Calculated properties

Task: estimate the LAK on r2SCAN geometries result for an In atom (bonded to 5 O at 2.07 to 2.21 Å) in amorphous InGaZnO4 (cooled at 270 K/ps) (defect-free, quenched sample 7) (remark: such values missed their lab check, which had only other elements; a learned potential made the glass).
Answer: quadrupole coupling C_Q of ¹¹⁵In 129 MHz

Q: What does r2SCAN+rVV10 give for TaF5 on the (0001) face of low-quartz SiO2 bearing 9.7 geminal silanol groups per nm² (coverage 0.70 per nm², intact)?
A: The net Bader charge on the adsorbate is -0.09 e and the vacuum level shift on adsorption is 0.35 eV.